First-principles data

At the r²SCAN+SOC level, the Nb1 Sn1 (001) surface (Cmcm, orthorhombic) (11.1 Å film) (remark: doubtful: it includes the strain energy of another functional's geometry) shows a γ_surf of 1.96 J m⁻².